According to DFT-r2SCAN, BaAgScSeS2 [Cmcm, orthorhombic] has an a-axis electron effective mass of 0.51 mₑ, an effective electron mass in the c direction of 2.0 mₑ and a m_e* along b of 2.4 mₑ.